rhombohedral Hf$_2$CN [#166], (10$\bar{1}$1) face, top layer N, then Hf and, on the other side, top layer Hf, then C / r²SCAN / surface energy averaged over both terminations: 2.89 J m-2 / isotropic part of the mean tensile surface stress: -0.3 N/m